{"formula": "Sn6PAs3", "sg": "R-3m", "xc": "DFT-PBEsol", "unit-cell edge length a [Å]": 9.338, "c-axis length [Å]": 11.66, "density ρ [g/cm3]": 5.477, "mean nearest-neighbour distance [Å]": 2.830, "shortest P–X distance (X in the first shell) [Å]": 2.804, "distance from P to its farthest first-shell neighbor [Å]": 2.804}
{"formula": "IrCu5 intermetallic", "sg": "R-3m", "case": "pressure: 3 GPa", "xc": "DFT-PBE", "average volume per atom [Å^3/atom]": 13.0}
{"formula": "potassium aluminum molybdenum oxide (KAlMo2O8)", "sg": "P-3m1", "case": "+1.2% isotropic strain within the (0001) plane", "xc": "DFT-PBE", "remark": "doubtful", "conduction-band effective mass [m0]": 3.95}
{"formula": "Pt3PdGeSi3", "sg": "Pm", "case": "+1% biaxial strain in the (010) plane", "xc": "AM05", "average volume per atom [Å^3/atom]": 15.1}